Calculated properties

Formula & Space group & Case & Method & Remark & Result \\
\hline
Nb & Im-3m & Mo on Nb's site next to a vacancy of Nb, in the lowest form on its migration path & r²SCAN & a rival form or path lies close; the same calculation in PBEsol missed its lab check & P$_{min}$, lowest principal value of the elastic dipole tensor P$_{ij}$ (P > 0 for expansion) -11.5 eV; middle principal value of the elastic dipole tensor P$_{ij}$ (positive = expands the crystal) -11.3 eV; highest principal component of the elastic dipole tensor, P$_{max}$ (positive for expansion of the host) -11.3 eV \\
2H-WS2 (P63/mmc) with P on 2.08% of the S sites (7.7×10²⁰ cm⁻³) & - & bulk layered crystal, periodic array of neutral dopants, at the undoped r2SCAN+rVV10 lattice, no spin-orbit coupling & HSE06 on r2SCAN+rVV10 geometries & not checked against measurements & energy of the conduction valley at 0.25 of the way from K to H relative to the band edge (undoped host) 0.122 eV; change on doping in the energy of the conduction valley at 0.25 of the way from K to H relative to the band edge -0.001 eV \\
Al$_{2}$Ca & Fd-3m, #227 & Ca–vacancy pair on the Al sublattice & RPBE & the same calculation in r2SCAN missed its lab check on diffusion in compounds & effective defect formation energy in the stoichiometric compound at 300 °C 2.60 eV \\
dicobalt hexacarbonyl tert-butylacetylene adsorbed on α-cristobalite SiO2(101) with 4.9 single silanols per nm² & - & adsorbed as the whole molecule, 0.61 per square nanometre & r2SCAN+rVV10 in VASP & this method missed its lab check & ΔE$_{ads}$ (negative means binding) -0.89 eV \\
SnO$_{2}$ (tetragonal, P42/mnm) with 3.12% Ce occupancy of the Sn site (8.6×10²⁰ cm⁻³) & - & periodic dopants in the neutral charge state, lattice vectors of the r2SCAN-relaxed undoped host, spin-orbit effects omitted & TASK on r2SCAN geometries & not checked against measurements & computed average in-gap impurity band energy relative to the VBM 2.68 eV; computed E$_{bottom}$(in-gap impurity band) − E$_{V}$ 2.67 eV; computed top of the impurity band in the band gap, measured from the valence band maximum 2.68 eV; occupancy of the in-gap impurity band 0.0 %; degree of localisation on Ce of the impurity band in the gap 100 %; fraction of the in-gap impurity band localized on the nearest neighbors of Ce 0.0 % \\
wurtzite Al0.67Sc0.33N with As on 4.17% of the anion sites & - & stress-free, one quasi-random Al32Sc16N46As2 cell, single domain & LDA & not checked against measurements & stress-form piezoelectric constant (e33) 2.22 C/m2; stress-form piezoelectric constant (e31) -0.66 C/m2; stress-form piezoelectric constant (e15) -0.29 C/m2; e$_{31}$,f -1.88 C/m2 \\
SiO$_{2}$ on Si(110) & - & Si dangling bond (backed by three Si, a centre of the Pb family) with added F near the interface, 0.8 Å deep in Si, measured from interface 2 & HSE & one site in one model; shallow levels aren't counted; a lower structure may be missing & charge state stable for all Fermi levels in the Si band gap 0.00 e \\
Ir & Fm-3m, #225 & under [111] uniaxial compressive stress & GGA-PBEsol & - & σ$_{true}$ (compression positive) at compressive strain ε = 0.8% 5.62 GPa; σ$_{true}$ (compression positive) at compressive strain ε = 2% 14.6 GPa; σ$_{true}$ (compression positive) at compressive strain ε = 4% 30.9 GPa; σ$_{true}$ (compression positive) at compressive strain ε = 6% 48.5 GPa; σ$_{true}$ (compression positive) at compressive strain ε = 8% 67.3 GPa \\